Computed values

Q: What does GGA-PBEsol give for a (10-11)-oriented film of tellurium (about 10 Å thick)?
A: The vacuum work function is 4.4 eV.

Q: What does HSE06@PBE give for WTeSe (No. 6)?
A: The calculated band gap is 1.2 eV.

Q: What does GGA-PBE give for a (11-20) slab of nickel monoaluminide (No. 166) (5.5 Å film) (remark: doubtful)?
A: The density of states N(E) averaged over approximately EF ± 0.2 eV is 0.573 states/eV per atom.

Task: estimate the WC result for LiGdAg2 (No. 123).
Answer: calculated band gap 0.0 eV